B interstitial at the (211) twin boundary of C11b-type WSi$_2$, 1 solute atom per 0.85 nm² by r2SCAN (remark: not checked against measurements) -> E$_{seg}$,min (bulk interstitial reference in WSi$_2$, negative = bound) -2.11 eV